{"compound": "SnGeSi", "space_group": "No. 12", "method": "SOGGA", "density of states within about 0.2 eV of the Fermi energy [states/eV per atom]": 0.036}
{"compound": "TlHSnF6", "space_group": "No. 1", "method": "DFT (PBEsol)", "cell parameter a [Å]": 4.849, "volumetric mass density [g/cm^3]": 4.791, "avg. NN distance rNN [Å]": 1.757}
{"compound": "KBa2SbO", "space_group": "P4/mmm", "method": "hybrid DFT (HSE06)", "theoretical min. direct gap [eV]": 0.869}
{"compound": "HIrSSe", "space_group": "R3m", "method": "DFT (PBEsol)", "ΔHf [eV per atom]": -0.30}